First-principles data

Compound; System; Theory; Remark; per-cell infrared absorption intensity summed over x and y in the surface plane [km/mol]
low-cristobalite SiO2(101) (single-silanol coverage: 4.9 nm⁻²); band of the O-H stretch of weakly hydrogen-bonded OH bonded to Si (one mode per cell) at the reacting site after the step Hf-O-H* + SiMe3(NMe2) → Hf-O-SiMe3* + HNMe2 (earlier: HfCl4 binds at O-H and loses Cl as HCl, then H2O replaces the grafted group's Cl with OH, releasing HCl (three times)), 1.6 nm² cell; PBEsol; "not checked against measurements; another conformer than in r2SCAN+rVV10; a dipole slope is far from the other methods'; the product may have lower forms; rough, from few k-points"; 490